Calculated properties

[binary-encounter-Bethe (BEB) theory on G0W0 levels//ωB97X-D3(BJ)] gaseous AlCl3(PMe3), name: trichloro(trimethylphosphine)aluminium (remark: not checked against measurements): incident electron energy at maximum ionization cross section = 68 eV
[HSE06+D3(BJ)//r²SCAN+rVV10] Pd4 on S-deficient monolayer MoS2 (freestanding, one S vacancy per 16 top S sites), unreacted with the surface (remark: the same calculation in r2SCAN+rVV10 missed its lab check; the flat form isn't level): total energy difference, heaped or upright configuration minus flat-lying configuration = 1.07 eV